First-principles data

formula	symmetry	system	method	remark	result
shorted capacitor of wurtzite Al0.67Sc0.33N (0001) on Pt(111) and under W-ended WN(0001)	-	8 cation planes thick, ordered alloy with zigzag chains of the rarer cation, fcc Pt and NiAs-type WN strained to fit the film, abrupt single-domain model, polarized away from the top interface	r²SCAN+rVV10	not checked against measurements	out-of-plane polarization ratio P_mid-film/P_bulk 107 %
3C-SiC:V (F-43m, [V] = 1.5×10²¹ cm⁻³, 3.12% of C sites)	-	neutral dopant in a 3m configuration, repeated periodically, cell clamped at the dopant-free r2SCAN lattice, SO coupling ignored	TASK on r²SCAN geometries	not checked against measurements; the valence band edge is ill-defined	calculated mean energy of the minority-spin in-gap impurity band above the valence band maximum 0.95 eV; calculated lowest energy of the in-gap impurity band in the minority-spin channel with respect to the valence band edge 0.75 eV; calculated upper limit of the minority-spin band of impurity gap states above the valence-band maximum (VBM) 1.10 eV; minority-spin in-gap impurity band filling 100 %; dopant (V) contribution to the spin-minority defect band in the gap 40 %; combined contribution of the sites adjacent to the V dopant to the spin-minority defect band in the gap 26 %
amino-functionalized (001) facet of monoclinic-phase HfO2, carrying 3.8 NH2 bridges and 3.8 OH bridges per nm²	-	surface Hf atom (bonded to 5 O and N, and to N of the adsorbate; 1.2 Å below the adsorbate-free surface's top heavy atom) beside intact adsorbed pyridine, coverage 0.95 × 10¹⁴ cm⁻²	r²SCAN ΔSCF on r²SCAN+rVV10 geometries	its lab check passed, but had no case like this; the surface is metastable, as it has a lower form; its calibration, in a metal, may not carry over; less sure for a transition metal in a compound	EB(Hf 4f7/2) (adsorbate-free surface E_vac = 0, calibrated to one experimental line) 20.67 eV
amorphous MgSiO3 network	-	one N2 molecule, closest guest–host pair N···O at 2.28 Å, in one cell's bottleneck centred 1.95 Å from the nearest atom of the glass without the guest	r²SCAN+rVV10	not checked against measurements; a learned potential made the glass; bonds of the glass change; a lower path may be missing	activation energy of permeability (peak of the lowest-barrier path across the glass, gas-phase reference) 2.66 eV; migration energy Em (deepest site to the peak of the lowest-barrier path across the glass) 2.38 eV; zero-point vibrational energy correction to the permeation barrier height 0.07 eV
ZrO2(-111) (monoclinic phase, bare surface)	-	ligand transfer O* + PCl3 → O-PCl2* + Cl*, which hands Cl to a top Zr atom (originally bonded to 6 O), surface area of 1.33 nm² per cell	ωB97M-V//r²SCAN+rVV10	not checked against measurements; other bonds change too	reaction energy referenced to the separated reactants -3.13 eV
Al(CH3)3 on Al/Rh-terminated RhAl(110) with 3.0 preadsorbed CH2CHCH2 per nm²	-	in-plane cell area 1.01 nm²	r²SCAN+rVV10//rev-vdW-DF2	the same calculation in rev-vdW-DF2 missed its lab check on clean surfaces	adsorption energy ΔE_ads (exothermic negative) -1.45 eV; E_ads − E_ads(clean surface), positive if weaker 0.22 eV
Ga dangling bond (back-bonds to two As and one O) near Al2O3 on In0.5Ga0.5As(001) with a cation-terminated surface	-	0.5 Å into the In0.5Ga0.5As from interface 1, the upper cation-terminated (001) face of In0.5Ga0.5As against Al2O3, total charge 0, reaction: Ga• + HF → Ga-F + H	HSE06	one path at one site in one model; the released atom ends up bonded, not free; an end point may not be fully relaxed; more than one step, with one saddle converged; the path dips below its start; the reactants have a lower arrangement; not checked against measurements	Ea (forward) 0.75 eV
NiAl	Pm-3m	V migration by the vacancy mechanism, on Ni's site, paired with a vacancy of Ni	optB86b-vdW on r²SCAN geometries	not checked against measurements	solute–vacancy binding enthalpy at 0 K (positive when the pair is bound) 0.11 eV
bulk solid BaF2	Fm-3m	etch reaction BaF2(s) + 2 H2(g) → BaH2(g) + 2 HF(g)	r²SCAN+rVV10	-	ΔE_rxn per atom removed (overall reaction) 8.91 eV
amorphous TeO2	-	reaction Te-O + H2O → Te-OH + H-O of one molecule with one Te-O bond, at one 2.13 Å bond picked for a low transition state, with the attacked Te bonded to 4 O, and the leaving O to 2 Te at an angle of 112° to the bond	r²SCAN on r²SCAN+rVV10 geometries	not checked against measurements; a learned potential made the glass; other bonds change too	energy of the molecular precursor state relative to the gas-phase molecule plus the empty glass -0.37 eV
pristine TiN (100) facet	-	surface Ti atom (bonded to 5 N, and to Cl of the adsorbate; 0.1 Å below the adsorbate-free surface's top heavy atom; one of 3 alike) beside reacted PCl3 (split into Cl2P (on Ti) and Cl (on Ti)), coverage 0.86 × 10¹⁴ cm⁻²	r²SCAN on r²SCAN+rVV10 geometries	other products may be lower	net Bader charge of the titanium atom in the ground state 1.87 e; Bader charge on Ti in the core-hole state, including the charge of the hole 1.49 e; initial-state ΔBE(Ti 2p3/2) range across like atoms (max − min) 0.32 eV
diamond-cubic Ge	Fd-3m	Sn on Ge's site next to a vacancy of Ge, in its lowest form at each charge	r²SCAN	-	minimum eigenvalue of the elastic dipole tensor P(q = -2), electron chemical potential at the VBM (positive for a defect that expands the host) -20.6 eV; middle eigenvalue of the elastic dipole tensor, charge state -2, EF at the valence band maximum (positive for lattice expansion) 0.7 eV; most positive principal value of the elastic dipole tensor for charge state -2, Fermi level pinned at the VBM (positive for an expansive defect) 0.7 eV
nitrogen-doped polar orthorhombic HfO2 (space group Pca2_1), N on 3.12% of anion sites, compensating V_O on 1.56% of O sites	-	(111) film at -2% biaxial strain, Hf32O61N2 cell, lowest unconstrained path found for polarization reversal in 32 formula units	r²SCAN+rVV10	-	cell volume per cation at the saddle point 32.66 Å³; calculated band gap (at the transition state) 3.71 eV
amorphous In-Ga-Zn oxide (In:Ga:Zn = 1:1:2)	-	O atom (neighbours Zn at 1.88 Å (which has 4 O), Zn at 2.04 Å (4 O), In at 2.12 Å (6 O), Zn at 2.14 Å (5 O)), defect-free, quenched sample 6, 1 eV broadening, energy scale calibrated to ZnO's measured peak	LAK with a full core hole on r²SCAN geometries	such values missed their lab check; a learned potential made the glass	O K-edge absorption threshold (taken at a cross-section of 0.25 Mb) 531.88 eV; normalized first moment of the O K-edge XAS spectrum over 528–548 eV 538.32 eV; X-ray absorption peak energy Ep (O K edge, 1st of 4 peaks) 534.0 eV; energy position of oxygen K-edge XANES peak 2 of 4 535.6 eV; photon energy at the 3rd of 4 O K-edge absorption maxima 537.8 eV; energy position of peak 4 of 4 in the O K-edge X-ray absorption near-edge structure 544.8 eV
orthorhombic PtSi	Pnma	free-standing 0.98 nm diameter [100] nanowire, periodic Pt14Si14 cell of 28 atoms, current parallel to the wire, at 300 K	RPBE on rescaled r²SCAN geometries	not checked against measurements; partly reconstructed from the ideal cut	Sharvin conductance 3.09 G₀; ballistic electrical conductance divided by cross-section area 0.311 ×10¹⁵ S/m²; specific ballistic conductance (G/A) divided by its bulk value 0.717; σ/σ_bulk (same constant τ) 0.399
oxygen interstitial close to the amorphous HfO2/amorphous Al2O3 interface	-	a-HfO2, 5.8 Å from interface 1, neighbours 3 Hf + 1 O at q = +2, 4 Hf at q = -2, EF = VBM of a-HfO2, μ from the O2 molecule	HSE06	one site in one model; not checked against measurements	defect formation energy in charge state +2 -1.36 eV; defect formation energy in charge state +1 -0.09 eV; defect formation energy in charge state 0 0.81 eV